the gas-phase dissociation IO⁻ → O⁻ + I
functional: ωB97M-V//ωB97X-D3(BJ)
remark: not checked against measurements
E_diss at 0 K: 3.01 eV

gas-phase dissociation MgCl(NHtBu)⁻ → Mg(NHtBu) + Cl⁻
functional: ωB97M-V//ωB97X-D3(BJ)
remark: not checked against measurements
E_diss at 0 K: 1.93 eV

loss of Cl⁺ from gas-phase TaCl3(OH)⁺ leaving neutral TaCl2(OH)
functional: ωB97M-V//ωB97X-D3(BJ)
remark: not checked against measurements; a ground state's spin is unsure; spin-contaminated
E_diss at 0 K: 10.41 eV

gas-phase dissociation MnCp(NH2)⁺ → MnCp + NH2⁺
functional: ωB97M-V//ωB97X-D3(BJ)
remark: not checked against measurements
E_diss at 0 K: 7.20 eV

gas-phase cleavage of SnCl(OH)3⁺ into SnCl(OH)2 and OH with charge retention on OH
functional: ωB97M-V//ωB97X-D3(BJ)
remark: not checked against measurements
E_diss at 0 K: 5.90 eV

gas-phase dissociation InCl2(Me-amd)⁻ → InCl2⁻ + Me-amd, Me-amd: N,N'-dimethylacetamidinato
functional: ωB97M-V//ωB97X-D3(BJ)
remark: not checked against measurements
E_diss at 0 K: 1.29 eV

gas-phase dissociation SiMe2(OEt)2⁺ → SiMe(OEt)2⁺ + CH3
functional: ωB97M-V//ωB97X-D3(BJ)
remark: not checked against measurements
E_diss at 0 K: 0.62 eV

gas-phase dissociation Si(NHtBu)⁻ → Si⁻ + NHtBu
functional: ωB97M-V//ωB97X-D3(BJ)
remark: not checked against measurements; a ground state's spin is unsure; the ion is at best metastable
E_diss at 0 K: 2.91 eV

the gas-phase dissociation Cu(nacnac)(CO)⁻ → Cu(CO)⁻ (as loosely held pieces) + nacnac, nacnac: N,N'-dimethyl-2,4-pentanediiminato
functional: ωB97M-V//ωB97X-D3(BJ)
remark: not checked against measurements; a ground state's spin is unsure; more diffuse functions might bind the anion more; the ion is at best metastable
E_diss at 0 K: 3.31 eV

the gas-phase dissociation SiCl2(NMe3)⁻ (in loosely held pieces) → SiCl(NMe3) + Cl⁻
functional: ωB97M-V//ωB97X-D3(BJ)
remark: not checked against measurements
E_diss at 0 K: 1.04 eV

the gas-phase dissociation CH2BrI⁻ (in loosely held pieces) → CH2I + Br⁻
functional: ωB97M-V//ωB97X-D3(BJ)
remark: not checked against measurements
E_diss at 0 K: 0.59 eV

the gas-phase dissociation InMe(hfac)⁺ → In(hfac) + CH3⁺, hfac: hexafluoroacetylacetonato
functional: ωB97M-V//ωB97X-D3(BJ)
remark: not checked against measurements
E_diss at 0 K: 3.77 eV

the gas-phase dissociation Co(CO)2(NO)(CNMe)⁺ → Co(CO)(NO)(CNMe)⁺ + CO, CNMe: methyl isocyanide
functional: ωB97M-V//ωB97X-D3(BJ)
remark: not checked against measurements; far from the other functionals; spin-contaminated
E_diss at 0 K: 0.83 eV

gas-phase dissociation GaH3(NH3)⁺ (in loosely held pieces) → GaH3 + NH3⁺
functional: ωB97M-V//ωB97X-D3(BJ)
remark: not checked against measurements
E_diss at 0 K: 2.37 eV

the gas-phase dissociation BF3(py)⁺ (in loosely held pieces) → BF3⁺ + pyridine, py: pyridine
functional: ωB97M-V//ωB97X-D3(BJ)
remark: not checked against measurements
E_diss at 0 K: 6.23 eV

the gas-phase dissociation B(OH)3⁺ → B(OH)2⁺ + OH
functional: ωB97M-V//ωB97X-D3(BJ)
remark: not checked against measurements
E_diss at 0 K: 1.39 eV

unimolecular decomposition of isolated C3F6⁺ to F and a rearranged CF3CFCF⁺ ion, parent molecule: hexafluoropropene
functional: ωB97M-V//ωB97X-D3(BJ)
remark: not checked against measurements
E_diss at 0 K: 2.49 eV

the gas-phase dissociation Zn(dmae)2⁻ → Zn(dmae)⁻ (rearranged) + dmae, dmae: 2-dimethylaminoethoxo
functional: ωB97M-V//ωB97X-D3(BJ)
remark: not checked against measurements; the ion is at best metastable; a dipole-bound anion wouldn't show in this basis
E_diss at 0 K: 2.49 eV

anion dissociation (LaOCl⁻ → LaO⁻ + Cl, gas phase)
functional: ωB97M-V//ωB97X-D3(BJ)
remark: not checked against measurements
E_diss at 0 K: 4.91 eV

SiH3⁻ + Rh(CO)2 fragmentation channel of gas-phase Rh(SiH3)(CO)2⁻
functional: ωB97M-V//ωB97X-D3(BJ)
remark: not checked against measurements
E_diss at 0 K: 2.97 eV

gas-phase dissociation SiHMe(OEt)⁻ → SiH(OEt)⁻ + CH3
functional: ωB97M-V//ωB97X-D3(BJ)
remark: not checked against measurements
E_diss at 0 K: 3.00 eV

LuCl⁺ formation from gaseous LuOCl⁺ by neutral loss of O
functional: ωB97M-V//ωB97X-D3(BJ)
remark: not checked against measurements
E_diss at 0 K: 3.98 eV

gas-phase dissociation GaH(OiPr)⁻ → GaH⁻ + OiPr
functional: ωB97M-V//ωB97X-D3(BJ)
remark: not checked against measurements
E_diss at 0 K: 3.85 eV

the gas-phase dissociation MoCl5(NHMe)⁻ → MoCl5 + NHMe⁻
functional: ωB97M-V//ωB97X-D3(BJ)
remark: not checked against measurements; far from the other functionals
E_diss at 0 K: 5.41 eV